First-principles data

At the LDA level, Mo substituting for W in WIrO6 (space group Fm-3m) (1 in 4) (remark: doubtful: a missing or small moment may come from starting with too little spin, or none) shows a net magnetic moment of the simulation cell (spin only) of 0.001 Bohr magnetons and a largest on-site spin moment of 0.001 Bohr magnetons.
According to r²SCAN, the (10-10) surface plane of Ta2C (tantalum hemicarbide) (space group P-31m) (17.1 Å slab) has a work function φ of 3.48 eV.
At the PBEsol+U level, Na2Mn3Cl8 (space group R-3m) shows a largest on-site spin moment of 4.741 Bohr magnetons.
According to r²SCAN, RhPdGa (space group I4mm) has a length of lattice vector a of 2.914 Å and a c-axis lattice parameter of 9.977 Å.
According to r²SCAN, Y_{Ca} (8-fold site) in Ca2Ir2GaSi (space group P4mm) (sublattice concentration 1/8) has a substitutional energy of -0.35 eV.
According to HSE12, WCr (space group Pm-3m) has a calculated energy gap of 0.00 eV.
At the SOGGA level, ZrScPd16 (space group C2/m) shows a calculated energy gap of 0.00 eV.
According to r²SCAN, YPdAs2 (space group P4/nmm) has a length of lattice vector a of 4.035 Å, a c-axis lattice parameter of 9.643 Å, a D_calc of 7.300 g/cm^3, a mean distance to the closest neighbouring atom of 2.750 Å and a minimum interatomic distance of 2.564 Å.
At the BLYP level, the (10-10) surface plane of Mg3La3AuIn2 (space group P-62m) (19.9 Å slab) shows a N(E) within ~0.2 eV of EF of 1.038 states/eV per atom.
At the HSE level, Al8C2S5O3 (space group P1) shows a D_calc of 2.552 g/cm^3, a mean distance to the closest neighbouring atom of 1.965 Å, a length of lattice vector a of 5.603 Å, a length of lattice vector b of 5.747 Å, a c-axis lattice parameter of 9.873 Å and a mean separation ⟨d⟩ between oxygen and its 3 closest neighbors of 1.846 Å.
At the mBEEF level, Pb_{Sn} in Nb6IrSn (space group Pm-3) (sublattice concentration 1/4) shows a N(E) within ~0.4 eV of EF of 1.017 states/eV per atom.
According to r2SCAN+SOC, V_{Ge}^{0} (site 5 of 5) in Si6CGe5 (space group Pm) (24-atom simulation cell) has a N(E) within ~0.4 eV of EF of 0.169 states/eV per atom.